gaseous Ti(NMe2)2
functional: r2SCAN-D4//PBE0-D3(BJ)
EBS − ET (broken-symmetry singlet vs triplet): 30.2 kJ mol⁻¹

am-InGaZnO4, O atom (bonded to 2 In and 1 Ga; 2.10 Å from the defect) at interstitial H (charge -1; as a hydroxyl; nearest metals Ga at 2.7 Å, In at 2.8 Å, In at 2.8 Å, Zn at 2.9 Å and In at 2.9 Å)
functional: LAK on r2SCAN geometries
remark: such values missed their lab check; a learned potential made the glass; it may ionize in a larger cell; metals trap two of the electrons, and in HSE06 such forms are almost never as stable as charge +1
¹⁷O QCC (C_Q): 4.62 MHz

In-Ga-Zn oxide (amorphous, 3:1:1 metal atomic ratio), O atom (bonded to 3 In and 1 Zn; 3.03 Å from the defect) at an O vacancy holding one H (charge +1; as H on metal; the missing O was bonded to 2 In, 1 Ga and 1 Zn; nearest metals Ga at 1.9 Å, In at 2.4 Å, In at 2.5 Å, Zn at 2.6 Å and In at 3.4 Å)
functional: HSE06 on r2SCAN geometries
remark: such values missed their lab check; a learned potential made the glass
¹⁷O QCC (C_Q): -2.56 MHz

the reaction CH3C(O)CC(CH2)O* + O* → CH3C(O)CC(CH)O* + OH* on Mo(110)
functional: rev-vdW-DF2
breaking C-H bond distance at the TS: 1.54 Å
forming H-O bond distance at the TS: 1.21 Å
imaginary frequency of the transition state (magnitude, rigid slab): 1398 cm⁻¹
net Bader charge of the adsorbate at the transition state: -3.12 e
ZPE correction to Ea,fwd: -0.17 eV

monoclinic (P21/c) HfO2 with Al on 6.25% and Y on 6.25% of cation sites and compensating vacancies on 3.12% of O sites, stress-free, one quasi-random Hf28Al2Y2O62 cell
functional: LDA
remark: not checked against measurements
smallest of the three pseudocubic lattice parameters: 5.080 Å
intermediate edge length of the pseudocubic cell: 5.125 Å
pseudocubic long-axis length: 5.217 Å

amorphous HfSiO4, one triplet O2 molecule, at one cell's bottleneck, in a ring of 2 Hf, 6 Si and 8 O atoms, centred 1.45 Å from the nearest atom of the undisturbed glass, closest contact O to O 2.42 Å
functional: PBE0-D3(BJ) on r2SCAN+rVV10 geometries
remark: not checked against measurements; a learned potential made the glass; bonds of the glass change; the search can miss sites where the gas takes an electron or reacts
activation energy of permeability (peak of the lowest-barrier path across the glass, gas-phase reference): 0.98 eV
bottleneck energy of the easiest diffusion path through the glass, relative to the most stable site: 1.22 eV

the aqueous cleavage of the Si-O bond of Si(OH)3-OSi(OH)F2 (a cluster model of SiO2) by HF2⁻, 3 further explicit waters, etchant at 1 mol/L, associative path
functional: LC-ωPBE-D3(BJ)/SMD//B3LYP-D4
remark: this method missed its lab check; the change with temperature is unreliable
decadic logarithm of the Eyring–Polanyi rate per bond in s⁻¹ at 80 °C with etchant at 1 mol dm⁻³: 5.3

Ca-doped m-HfO2 (P21/c), 3.12 cat% Ca, with 1.56% compensating O vacancies, clamped to the polar phase's (001) plane at +1% biaxial strain, in its own lowest orientation, one quasi-random Hf31CaO63 cell
functional: HSE06 on r2SCAN+rVV10 geometries
remark: not checked against measurements
total energy difference with respect to the Pca2_1 ferroelectric film: -55.6 meV per formula unit